DFT results

crystal	system	method	remark	result
hydrolytic cleavage of the gallium–phosphorus bond of the GaP model compound Ga(OH)₂(H₂O)-PH₂ by H2O in an aqueous medium	6 further explicit waters, in pure water, hydrolysis	ωB97M-V/C-PCM//B3LYP-D4	this method missed its lab check; includes the metal's uptake of water; the metal may hold too few waters	G_INT − ΣG(isolated reactants) at 25 °C for the intact-bond intermediate with nothing new on the metal apart from water -9.7 kJ mol⁻¹
the aqueous cleavage of the Nb-N bond of NbO(OH)2-NHNbO(OH)2 (a cluster model of the oxidised surface of a nitride of Nb) by HCl	3 further explicit waters, etchant at 1 mol/L, its parts already together, a path on which the metal first binds the new group	ωB97M-V/C-PCM//B3LYP-D4	this method missed its lab check; includes the metal's uptake of water; the metal may hold too few waters; forms with a further bridge, which can be much lower, were left out	G(intermediate) − G(separated reactants) at 25 °C (bond intact, new non-aqua ligand on the metal) -134.5 kJ mol⁻¹; G(TS2) − G(separated reactants) for Nb–N bond breaking with H transfer at 25 °C -103.0 kJ mol⁻¹; G(product complex) − G(separated reactants) at 25 °C -174.8 kJ mol⁻¹
cluster-model (Si10, H-capped, (111)-like) corner SiF-Si bond under oxidation by HO₂⁻ in aqueous solution	3 further explicit waters, etchant at 1 mol/L, multistep oxidation	ωB97M-V/SMD//B3LYP-D4	this method missed its lab check	free energy ΔG_int at 25 °C of the reaction intermediate prior to bond scission relative to the free reactants 5.1 kJ mol⁻¹; G_rel of TS2 (Si–O formation + Si–Si scission + O–O scission + H transfer, 25 °C, zero at isolated reactants) 36.3 kJ mol⁻¹
the aqueous cleavage of the W-O bond of WO2(OH)-OWO2OH (a cluster model of WO3) by H3PO4	3 further explicit waters, etchant at 1 mol/L, a path on which the metal first binds the new group	LC-ωPBE-D3(BJ)/SMD//B3LYP-D4	this method missed its lab check; includes the metal's uptake of water; the metal may hold too few waters; forms with a further bridge, which can be much lower, were left out	G(intermediate) − G(separated reactants) at 25 °C (bond intact, new non-aqua ligand on the metal) -55.6 kJ mol⁻¹; relative free energy of TS2 at 25 °C (W-O cleavage, separated reactants taken as zero) -4.7 kJ mol⁻¹; G(product complex) − G(separated reactants) at 25 °C -29.3 kJ mol⁻¹
the aqueous cleavage of the In-As bond of In(OH)2(H2O)-AsH2 (a cluster model of InAs) by acid hydrolysis with H3O⁺	3 further explicit waters, etchant at 1 mol/L, hydrolysis	ωB97M-V/SMD//B3LYP-D4	this method missed its lab check; includes the metal's uptake of water; the metal may hold too few waters	G_INT − ΣG(isolated reactants) at 25 °C for the intact-bond intermediate with nothing new on the metal apart from water -1.0 kJ mol⁻¹; relative free energy of TS2 at 25 °C (In-As cleavage, separated reactants taken as zero) 14.6 kJ mol⁻¹; G(product complex) − G(separated reactants) at 25 °C 1.5 kJ mol⁻¹
aqueous-phase scission of the yttrium–oxygen bond in YCl₂(H₂O)-OY(OH)₂(H₂O) (a molecular model for Y₂O₃) by HCl	3 further explicit waters, etchant at 1 mol/L, its parts already together, a path on which the metal first binds the new group	LC-ωPBE-D3(BJ)/SMD//B3LYP-D4	this method missed its lab check; includes the metal's uptake of water; the metal may hold too few waters; forms with a further bridge, which can be much lower, were left out	G(intermediate) − G(separated reactants) at 25 °C (bond intact, new non-aqua ligand on the metal) -148.7 kJ mol⁻¹; relative free energy of TS2 at 25 °C (Y-O cleavage, separated reactants taken as zero) -100.1 kJ mol⁻¹; G(product complex) − G(separated reactants) at 25 °C -112.2 kJ mol⁻¹